DFT results

DySeF in P4/nmm, no. 129 was studied in HSE06+D3, where its D_calc equals 8.56 g/cm^3 and its decomposition energy ΔEd (compound minus competing phases) equals -4 meV per atom.

Within r2SCAN, ScNbO4 in C2/c, no. 15 is found to have a D_calc of 5.09 g/cm^3, a decomposition energy ΔEd (compound minus competing phases) of 30 meV per atom and an E_coh of 6.95 eV per atom.

Within r2SCAN, CuScSe2 in C2/m, no. 12 is found to have a D_calc of 5.33 g/cm^3, a decomposition energy ΔEd (compound minus competing phases) of -3 meV per atom and an E_coh of 4.54 eV per atom. Measurements on CuScSe2 (trigonal, P-3) find a density of 5.39 g/cm³ (X-ray).

YThMn4Ge4 in P4/mmm, no. 123 was studied in r2SCAN, where its D_calc equals 7.47 g/cm^3, its decomposition energy ΔEd (compound minus competing phases) equals 0 meV per atom, its E_coh equals 4.44 eV per atom and its electronic density of states at the Fermi level N(EF) equals 0.40 per eV per atom.